Computed values

r2SCAN predicts that U4PS3 (space group R-3m) has a calculated band gap with SOC of 0.00 eV. HSE06 predicts that Ba2FeOsO6 (space group R-3m) has a calculated smallest direct gap of 2.63 eV.